DFT results

crystal	system	functional	remark	specific resistance added to the clean boundary's [fΩ m²]	specific resistance [fΩ m²]	mean electron reflection probability [%]	Landauer conductance per area [×10¹⁵ S/m²]
chlorine occupying aluminum sites at a Σ7 (321)/[-111] symmetrical tilt boundary in NiAl with the CsCl structure	1.09 solute atoms per nm²	LAK + Landauer transport	the same calculation in r2SCAN missed its lab check on pure metals' clean boundaries; may not be converged	0.133	0.924	49.1	0.5312
Mn-decorated Σ5 (310)[001] symmetric tilt GB in face-centred cubic Cu	substituting for Cu, 4.95 solute atoms per nm²	r2SCAN + Landauer transport	this method missed its lab check on pure metals' clean boundaries; the functionals differ widely on the added resistance; what a magnetic solute adds depends strongly on the functional; may not be converged	0.047	0.200	18.6	0.9319
Mn-decorated Σ5 (210)[001] symmetric tilt GB in face-centred cubic Ir	substituting for Ir, 6.05 solute atoms per nm²	r2SCAN + Landauer transport	this method missed its lab check on pure metals' clean boundaries; what a magnetic solute adds depends strongly on the functional; may not be converged	0.348	0.803	62.2	0.7749
O at the Σ7 (0001) twist grain boundary in hcp Ru	interstitial, 0.75 solute atoms per nm²	PBEsol + Landauer transport	the same calculation in r2SCAN missed its lab check on pure metals' clean boundaries; the solute changed the boundary's structure; may not be converged	-0.022	0.603	50.3	0.8332
H at the Σ5 (210)[001] symmetric tilt grain boundary in bcc Mo	interstitial, 1.13 solute atoms per nm²	PBEsol + Landauer transport	the same calculation in r2SCAN missed its lab check on pure metals' clean boundaries; may not be converged	0.008	0.916	53.4	0.5833
sulfur at the symmetric [1-10] tilt boundary Σ3 (112) of fcc rhodium	interstitial, 2.83 solute atoms per nm²	LAK + Landauer transport	the same calculation in r2SCAN missed its lab check on pure metals' clean boundaries; the functionals differ widely on the added resistance; may not be converged	0.014	0.362	45.7	1.265
substitutional Ru on the Al site of the Σ9(221)[1-10] symmetric tilt grain boundary in CsCl-type RuAl	3.75 solute atoms per nm²	PBEsol + Landauer transport	the same calculation in r2SCAN missed its lab check on pure metals' clean boundaries; may not be converged	0.587	1.41	66.0	0.4691